PrNi4B in P6/mmm, (11-22) surface plane, without spin polarization by RPBE => work function 3.55 eV
Sc8CN3 in R-3m, (0001) surface by r²SCAN => work function 4.41 eV
HoMgNi in P-62m, (10-10) surface plane, without spin polarization by GGA-PBEsol => work function 3.13 eV
CaMgAg in Pnma, (112) surface plane by r²SCAN+rVV10 => work function 3.41 eV
PbCeN in P4/nmm, (102) surface plane by r²SCAN => work function 3.33 eV
Y3IrO in Cmcm, (010) surface plane by r²SCAN => work function 3.12 eV
GdCoGa2 in Cmmm, (111) surface plane by r²SCAN => work function 3.75 eV
Lu3Tl in P6_3/mmc, (0001) surface plane by r²SCAN => work function 3.67 eV
Sc3SbSe2 in C2/c, (10-1) surface plane by r²SCAN => work function 3.39 eV
Ti5N4 in I4/m, (310) surface by r²SCAN => work function 2.98 eV
Ca3Ga11 in Immm, (100) surface plane by r²SCAN => work function 3.90 eV
MnGa2 in P-1, (1-10) surface plane by r²SCAN => work function 4.17 eV
TcNi2 in Immm, (015) surface plane, without spin polarization by r²SCAN => work function 5.16 eV
B2 TiRu in Pm-3m, (110) surface plane by r²SCAN => work function 4.52 eV
Tb2PdAl4Ge2 in I4/mmm, (116) surface by r²SCAN => work function 4.00 eV
NiAuSn2 in P-3m1, (10-10) surface plane, without spin polarization by DFT-LDA => work function 4.61 eV
HfZr5N3 in C2/m, (102) surface by r²SCAN => work function 3.16 eV
Sc2OsCd in Fm-3m, (111) surface plane by r²SCAN => work function 3.39 eV
Bi3Te2Se2 in C2/m, (20-1) surface plane by r²SCAN+rVV10 => work function 4.05 eV
TiCoSi in Pnma, (101) surface plane by r²SCAN => work function 3.91 eV
Y5CuTe4 in I4/m, (001) surface plane by r²SCAN+rVV10 => work function 3.31 eV
HfZn in Pm-3m, (110) surface plane by r²SCAN => work function 4.30 eV
Sr2Ga3 in Cmcm, (010) surface plane by r²SCAN => work function 2.53 eV
YB6 in Pm-3m, (111) surface by r²SCAN => work function 4.17 eV; vs measured: YB6 (Pm-3m): work function 2.22 eV (thermionic emission)